DFT results

crystal  space group  method  remark  computed band gap [eV]
K₂CaCdP₂  Ibam  hybrid DFT (HSE06)  -  1.8
Na₃Mg₂TaO₆  C2/m  hybrid DFT (HSE06)  -  6.1
Tl2AgBrCl3  Amm2  r²SCAN+rVV10  -  0.3
La2YHfAs4  P2/m  r²SCAN+rVV10  -  0.0
K2HgGeO4  I-4  hybrid DFT (HSE06)  -  2.9
Ti₅Co  Cmcm  DFT (r2SCAN)  -  0.0
Zr2N2Te  P63/mmc  hybrid DFT (HSE06)  -  0.0
Rb₂NaVS₄  Fddd  hybrid DFT (HSE06)  -  2.7
K₃Ho₃NpS₈  R3̄m  r²SCAN+rVV10  4f levels left out  1.5
Y₂Ni₄AlSi₃  P4̄m2  DFT (r2SCAN)  -  0.0
K₂CrSb₂S₆  C2/m  hybrid DFT (HSE06)  -  0.0
CsTl₂MnBr₅  I4/mcm  hybrid DFT (HSE06)  -  4.0
BiCrPaO₅  C2/c  r²SCAN+U  -  0.2
Ca₂AcBiO₆  R3  hybrid DFT (HSE06)  -  3.3
V3P6O20  C2221  hybrid DFT (HSE06)  -  2.0
Cd₂UTcO₈  Cmmm  hybrid DFT (HSE06)  -  1.8
Ti₃TaCo₄  R3̄m  DFT (r2SCAN)  -  0.0
MgCo₂Ge₂  I4/mmm  DFT (r2SCAN)  -  0.0
AgPd₂AuF₈  P1̄  hybrid DFT (HSE06)  -  1.1
Sr₃Mn₂O₈  R3̄m  hybrid DFT (HSE06)  -  3.6
C22H18F4I2N2S2  P-1  hybrid DFT (HSE06)  -  3.5
K₂TlAl₃F₁₂  R3̄m  hybrid DFT (HSE06)  -  6.7
Tl3Dy3PaS8  R-3m  r²SCAN+rVV10  4f levels left out  0.5
Ba₃Ga₂Ge₄  C2/m  hybrid DFT (HSE06)  -  0.0